Crystal; Symmetry; System; Theory; Remark; Result
Mg2Zn4Se3Te3; P3m1; -; r2SCAN+rVV10; -; direction-averaged hole mass mh (harmonic mean) 0.383 m_0
ordered YSb0.2As0.8; Immm, #71; -; DFT (PBEsol); -; formation energy -1.5 eV/atom
GdAsO4; I41/amd; +2.25% shear strain between [110] and [001]; PBE0; -; magnetic moment 1.2 μB per atom
InAg3Au2; P-6m2, #187; -; r2SCAN meta-GGA; -; "electronic density of states near the Fermi level (within about 0.2 eV) 0.233 states/eV per atom; Drude ħω_p (rms average over x, y and z) 7.402 eV; basal-plane Drude plasma energy ħω_p 7.283 eV; c-axis Drude plasma frequency 7.635 eV; product of resistivity and electron mean free path, averaged over directions 11.86 10⁻¹⁶ Ω m²; resistivity–mean free path product in the basal plane 11.56 10⁻¹⁶ Ω m²"
GaInAlBAs4; Pm, #6; at p = 3 GPa; DD-r2SCANH; -; calculated minimum vertical band gap 1.125 eV
Al2Ga2PAs3; Fmm2, #42; +0.75% biaxial strain parallel to (001); OFR2; -; mean atomic volume 22 Å^3/atom
Pb4MgSe2Te3; R3m, #160; -; HISS; -; "calculated minimum vertical band gap 1.507 eV; direction-averaged hole mass mh (harmonic mean) 0.654 m_0"
Ir5Ni; P4/mmm; +1% biaxial strain in the (110) plane; SevenNet-0 (machine-learned potential); without LO-TO splitting; highest-frequency Γ mode without LO–TO splitting 162 1/cm
GaAlIn2S2TeSe; Pm, #6; -; DFT-LDA; -; mean atomic volume 24 Å^3/atom
NiAgMo6; Pm-3, #200; -; DFT (PBEsol); without LO-TO splitting; highest-frequency Γ mode without LO–TO splitting 266 1/cm
ZnSn2PbSe3S; Cm, #8; -; HSE06 hybrid DFT; -; electron effective mass m* 0.38 m_0
Ti2InN; P63/mmc; -; DFT (PBEsol); -; intrinsic resistivity at 300 K 32 uOhm cm